At the r²SCAN+rVV10 level, LiEuAs in Pnma shows a volume of 21 Å^3/atom.
At the r²SCAN level, PbF2 in P-62c shows a ρ_calc of 8.49 g/cm3, a decomposition energy ΔE_d (compound minus competing phases) of 5 meV atom⁻¹ and an atomization energy per atom of 4.08 eV/atom. When PbF2 (phase not stated) is measured, the density is 8.24 g/cm³ (298 K) and the cohesive energy is 3.51 eV per atom (heats of formation).
At the GGA-PBE level, PbI2 in Pbcn shows a ρ_calc of 5.43 g/cm3, a decomposition energy ΔE_d (compound minus competing phases) of 38 meV atom⁻¹ and an atomization energy per atom of 2.49 eV/atom. In the lab, PbI2 (P-3m1) shows a cohesive energy of 139.7 kcal/mol. In the lab, PbI2 (hexagonal, P-3m1) shows a density of 6160 kg/m³ (298 K).
At the r²SCAN+U level, BaFe2(PO4)2 in P1 shows a formation energy of -2.5 eV/atom.
At the r²SCAN+U level, Bi2FeGaO6 in C2/m shows a net magnetic moment μ of 0.0 μB per atom.
According to r²SCAN+rVV10, Hf2SCl2 in R-3m has a net magnetic moment μ of 0.0 μB per atom.
According to r²SCAN, EuWON2 in P4/mmm has a bulk modulus of 246 GPa.
At the r²SCAN level, Hg4FeSe5 in Cm (remark: the magnetic order is undecided) shows a net magnetic moment μ of 0.0 μB per atom.
At the r²SCAN level, ThZr5Pt3 in Fmm2 shows a net magnetic moment μ of 0.0 μB per atom.
At the r²SCAN level, LiNiRhAs in P4/nmm shows a volume of 12 Å^3/atom.
According to r²SCAN, Os2ZrSi in Fm-3m (no spin) has a formation energy of -0.4 eV/atom.
According to r²SCAN, LuMn6Sn6 in P6/mmm has a volume of 19 Å^3/atom.